Computed values

According to r²SCAN+rVV10, HNMe2 adsorbed on Co(0001), with a full layer of H in fcc hollows (undissociated, 1.19 molecules/nm²) (remark: at best metastable, as a reacted form is lower in r2SCAN+rVV10) has a slab deformation energy of 0.35 eV, a deformation energy of the adsorbate of 0.01 eV, an interaction term of the adsorption energy, with adsorbate and surface in their deformed geometries of -0.87 eV and an adsorption energy contribution from nonlocal vdW correlation of -0.32 eV.
According to r²SCAN+rVV10, WF$_6$ adsorbed on monolayer WS$_2$ (freestanding) (undissociated, 0.72 molecules/nm²) has a slab deformation energy of 0.00 eV, a deformation energy of the adsorbate of 0.00 eV, an interaction term of the adsorption energy, with adsorbate and surface in their deformed geometries of -0.29 eV and an adsorption energy contribution from nonlocal vdW correlation of -0.23 eV.
At the r²SCAN+rVV10 level, MeOH adsorbed on hydroxylated bixbyite In2O3(111), with 3.4 bridging OH per nm² (undissociated, 0.56 molecules/nm²) shows a slab deformation energy of 0.21 eV, a deformation energy of the adsorbate of 0.09 eV, an interaction term of the adsorption energy, with adsorbate and surface in their deformed geometries of -1.51 eV, an adsorption energy contribution from nonlocal vdW correlation of -0.20 eV, a ZPE change on adsorption of 0.06 eV and a maximum harmonic frequency of the adsorbate of 3118 1/cm.
At the r²SCAN+rVV10 level, W(NtBu)2(NMe2)2 adsorbed on bare Cu(111) (undissociated, 0.67 molecules/nm²) shows a slab deformation energy of 0.48 eV, a deformation energy of the adsorbate of 1.26 eV, an interaction term of the adsorption energy, with adsorbate and surface in their deformed geometries of -3.52 eV and an adsorption energy contribution from nonlocal vdW correlation of -1.33 eV.
At the r²SCAN+rVV10 level, SiMe3(NHSiMe3) adsorbed on bare RuAl(110) (coverage 1.00 per nm², intact) (remark: at best metastable, as a reacted form is lower in r2SCAN+rVV10) shows a slab deformation energy of 0.04 eV, a deformation energy of the adsorbate of 0.16 eV, an interaction term of the adsorption energy, with adsorbate and surface in their deformed geometries of -1.35 eV and an adsorption energy contribution from nonlocal vdW correlation of -0.68 eV.
According to r²SCAN+rVV10, SiF$_4$ adsorbed on a bare Cu$_2$O(111) slab (undissociated, 0.81 molecules/nm²) (remark: distant slab atoms move, so it may depend on the cell's size; the surface is metastable, as it has a lower form) has a slab deformation energy of 1.16 eV, a deformation energy of the adsorbate of 3.42 eV, an interaction term of the adsorption energy, with adsorbate and surface in their deformed geometries of -5.50 eV, an adsorption energy contribution from nonlocal vdW correlation of -0.29 eV, a ZPE change on adsorption of 0.02 eV and a maximum harmonic frequency of the adsorbate of 984 1/cm.
At the r²SCAN+rVV10 level, tricarbonyl(2,3-dimethylbutadiene)ruthenium adsorbed on TiN(111), with a full layer of O in the places of the next N (undissociated, 1.08 molecules/nm²) (remark: an idealized termination) shows a slab deformation energy of 0.01 eV, a deformation energy of the adsorbate of 0.01 eV, an interaction term of the adsorption energy, with adsorbate and surface in their deformed geometries of -0.63 eV and an adsorption energy contribution from nonlocal vdW correlation of -0.53 eV.
According to r²SCAN+rVV10, AlMeCl2 adsorbed on bare Rh(111) (undissociated, 1.01 molecules/nm²) has a slab deformation energy of 0.23 eV, a deformation energy of the adsorbate of 2.35 eV, an interaction term of the adsorption energy, with adsorbate and surface in their deformed geometries of -5.00 eV and an adsorption energy contribution from nonlocal vdW correlation of -0.56 eV.
According to r²SCAN+rVV10, WF$_6$ adsorbate on the (101) surface of α-cristobalite SiO$_2$ with a single silanol coverage of 4.9 per nm² (undissociated, 0.61 molecules/nm²) has a slab deformation energy of 0.01 eV, a deformation energy of the adsorbate of 0.00 eV, an interaction term of the adsorption energy, with adsorbate and surface in their deformed geometries of -0.39 eV and an adsorption energy contribution from nonlocal vdW correlation of -0.24 eV.
At the r²SCAN+rVV10 level, adsorbed ZrCl$_4$ on bare Pt(111) (undissociated, 0.94 molecules/nm²) shows a slab deformation energy of 0.23 eV, a deformation energy of the adsorbate of 2.41 eV, an interaction term of the adsorption energy, with adsorbate and surface in their deformed geometries of -4.74 eV, an adsorption energy contribution from nonlocal vdW correlation of -0.79 eV, a ZPE change on adsorption of 0.02 eV and a maximum harmonic frequency of the adsorbate of 386 1/cm.
According to r²SCAN+rVV10, AlCl3 adsorbate on a clean amorphous InGaZnO4 substrate (coverage 0.86 per nm², intact) (remark: one small patch, and a learned potential made the glass) has a slab deformation energy of 1.14 eV, a deformation energy of the adsorbate of 2.98 eV, an interaction term of the adsorption energy, with adsorbate and surface in their deformed geometries of -8.03 eV, an adsorption energy contribution from nonlocal vdW correlation of -0.45 eV, a ZPE change on adsorption of 0.04 eV and a maximum harmonic frequency of the adsorbate of 601 1/cm.
According to r²SCAN+rVV10, N$_2$ on non-crystalline Si$_3$N$_4$ with surface densities of 4.3 NH$_2$ and 4.3 NH per nm² (undissociated, 0.86 molecules/nm²) (remark: one small patch, and a learned potential made the glass; the surface is metastable, as it has a lower form) has a slab deformation energy of 0.00 eV, a deformation energy of the adsorbate of 0.00 eV, an interaction term of the adsorption energy, with adsorbate and surface in their deformed geometries of -0.17 eV, an adsorption energy contribution from nonlocal vdW correlation of -0.10 eV, a ZPE change on adsorption of 0.02 eV and a maximum harmonic frequency of the adsorbate of 2429 1/cm.
At the r²SCAN+rVV10 level, trisilylamine adsorbed on Si(100)-(2×1), with one H on each dimer atom (undissociated, 0.85 molecules/nm²) shows a slab deformation energy of 0.00 eV, a deformation energy of the adsorbate of 0.03 eV, an interaction term of the adsorption energy, with adsorbate and surface in their deformed geometries of -0.45 eV and an adsorption energy contribution from nonlocal vdW correlation of -0.31 eV.
At the r²SCAN+rVV10 level, SiHMe3 adsorbed on fluorinated monoclinic HfO2(-111), with 18.3 F per nm² (undissociated, 0.76 molecules/nm²) (remark: the surface is metastable, as it has a lower form; a bond of the surface opens) shows a slab deformation energy of 0.31 eV, a deformation energy of the adsorbate of 0.09 eV, an interaction term of the adsorption energy, with adsorbate and surface in their deformed geometries of -1.24 eV and an adsorption energy contribution from nonlocal vdW correlation of -0.39 eV.
According to r²SCAN+rVV10, HfI4 adsorbed on bare Ru(0001) (coverage 0.99 per nm², intact) (remark: partly dissociated, with a bond stretched by over 18%) has a slab deformation energy of 0.22 eV, a deformation energy of the adsorbate of 4.49 eV, an interaction term of the adsorption energy, with adsorbate and surface in their deformed geometries of -10.32 eV, an adsorption energy contribution from nonlocal vdW correlation of -1.41 eV, a ZPE change on adsorption of 0.01 eV and a maximum harmonic frequency of the adsorbate of 249 1/cm.
According to r²SCAN+rVV10, MeCHO adsorbed on hydroxylated α-Al2O3(0001), with 15.3 bridging OH per nm² (undissociated, 0.73 molecules/nm²) has a slab deformation energy of 0.08 eV, a deformation energy of the adsorbate of 0.01 eV, an interaction term of the adsorption energy, with adsorbate and surface in their deformed geometries of -0.65 eV and an adsorption energy contribution from nonlocal vdW correlation of -0.21 eV.
At the r²SCAN+rVV10 level, Pt(MeCp)Me3 adsorbed on bare W(110) (undissociated, 0.88 molecules/nm²) (remark: partly dissociated, with a bond stretched by over 18%; at best metastable, as a reacted form is lower in r2SCAN+rVV10) shows a slab deformation energy of 0.48 eV, a deformation energy of the adsorbate of 5.49 eV, an interaction term of the adsorption energy, with adsorbate and surface in their deformed geometries of -8.75 eV and an adsorption energy contribution from nonlocal vdW correlation of -1.19 eV.
At the r²SCAN+rVV10 level, SiHCl$_3$/Ge(100)-p(2×2), clean surface with buckled dimers (undissociated, 0.78 molecules/nm²) (remark: at best metastable, as a reacted form is lower in r2SCAN+rVV10) shows a slab deformation energy of 0.02 eV, a deformation energy of the adsorbate of 0.04 eV, an interaction term of the adsorption energy, with adsorbate and surface in their deformed geometries of -0.54 eV, an adsorption energy contribution from nonlocal vdW correlation of -0.33 eV, a ZPE change on adsorption of 0.01 eV and a maximum harmonic frequency of the adsorbate of 2286 1/cm.
According to r²SCAN+rVV10, HNMe2 adsorbed on Mo(110), with half a layer of O in threefold hollows (2×1) (undissociated, 0.89 molecules/nm²) has a slab deformation energy of 0.26 eV, a deformation energy of the adsorbate of 0.05 eV, an interaction term of the adsorption energy, with adsorbate and surface in their deformed geometries of -1.73 eV and an adsorption energy contribution from nonlocal vdW correlation of -0.39 eV.
At the r²SCAN+rVV10 level, atomic O adsorbed on InP(100)-(2×2), ending in P dimers with one H each (0.72 adsorbates per nm²) (remark: a bond of the surface opens) shows a slab deformation energy of 0.69 eV, an interaction term of the adsorption energy, with adsorbate and surface in their deformed geometries of -6.11 eV, an adsorption energy contribution from nonlocal vdW correlation of -0.06 eV, a ZPE change on adsorption of 0.09 eV and a maximum harmonic frequency of the adsorbate of 990 1/cm.
At the r²SCAN+rVV10 level, SiH(NMe2)3 adsorbed on bare Ni(111) (undissociated, 1.20 molecules/nm²) (remark: at best metastable, as a reacted form is lower in r2SCAN+rVV10) shows a slab deformation energy of 0.04 eV, a deformation energy of the adsorbate of 0.22 eV, an interaction term of the adsorption energy, with adsorbate and surface in their deformed geometries of -1.63 eV and an adsorption energy contribution from nonlocal vdW correlation of -0.77 eV.
At the r²SCAN+rVV10 level, Ga(NMe2)3 adsorbed on hydroxylated wurtzite ZnO(10-10), with 3.0 terminal OH, 3.0 bridging OH and 3.0 H2O per nm² (undissociated, 0.75 molecules/nm²) (remark: at best metastable, as a reacted form is lower in r2SCAN+rVV10; a bond of the surface opens) shows a slab deformation energy of 0.85 eV, a deformation energy of the adsorbate of 0.79 eV, an interaction term of the adsorption energy, with adsorbate and surface in their deformed geometries of -3.35 eV and an adsorption energy contribution from nonlocal vdW correlation of -0.71 eV.
According to r²SCAN+rVV10, CH$_4$ on H-terminated diamond(100)-(2×1), one H per dimer atom (undissociated, 0.99 molecules/nm²) has a slab deformation energy of 0.00 eV, a deformation energy of the adsorbate of 0.00 eV, an interaction term of the adsorption energy, with adsorbate and surface in their deformed geometries of -0.11 eV, an adsorption energy contribution from nonlocal vdW correlation of -0.09 eV, a ZPE change on adsorption of 0.02 eV and a maximum harmonic frequency of the adsorbate of 3146 1/cm.
At the r²SCAN+rVV10 level, Hf(OtBu)4 adsorbed on hydroxylated anatase TiO2(001), with 4.7 terminal OH per nm² (coverage 0.39 per nm², intact) (remark: the real surface's reconstruction is left out; at best metastable, as a reacted form is lower in r2SCAN+rVV10) shows a slab deformation energy of 0.22 eV, a deformation energy of the adsorbate of 0.24 eV, an interaction term of the adsorption energy, with adsorbate and surface in their deformed geometries of -1.90 eV and an adsorption energy contribution from nonlocal vdW correlation of -0.81 eV.